Computed values

| Crystal | System | Theory | Remark | Result |
|---|---|---|---|---|
| an O vacancy near the interface of amorphous ZrO2 on amorphous SiO2 | 5.6 Å into the amorphous SiO2 from interface 2, at a site bonded to 2 Si | hybrid DFT (HSE06) | one site in one model; includes a wider rearrangement of the stack; not converged with the cell's size; this method missed its lab check | effective Hubbard correlation energy U of the defect at charge +1 -0.91 eV |
| reaction OH* → H* + O* on Si-terminated IrSi(011) (axes b < a < c) precovered with 15.3 Si per nm² | 1.57 nm² cell | optB88-vdW//rev-vdW-DF2 | the same calculation in rev-vdW-DF2 missed its lab check on clean surfaces' barriers; the surface itself rearranges; the barrier may be too high, as the path starts above the reactants' lowest state; the layer is metastable | reverse barrier referenced to the products adsorbed separately 1.83 eV |
| reaction [WO2(C2HO4)(C2O4)(OH)]²⁻ + C2H2O4 ⇌ [WO(C2O4)3]²⁻ + 2 H2O in aqueous solution | ligand, in any protonation state: oxalate | ωB97M-V/SMD//B3LYP-D4 with 12 explicit outer waters | not checked against measurements, and ωB97M-V/SMD's mean absolute error on binding constants is 2.5 log units | log K at 25 °C -4.0; standard molar Gibbs energy of reaction at 25 °C 23.1 kJ mol⁻¹ |
| a-GeSe2 | reaction Se-Se + HCl → Se-Cl + H-Se of one molecule with one Se-Se bond, at one 2.35 Å bond picked as typical, with the attacked Se bonded to 1 Se and 1 Ge, and the leaving Se to 1 Se and 1 Ge at an angle of 99° to the bond | r²SCAN on r²SCAN+rVV10 geometries | the same calculation in r2SCAN+rVV10 missed its lab check on reaction energies; a learned potential made the glass | ΔE_rxn (vs. free molecule + empty glass, negative = favourable) 0.84 eV |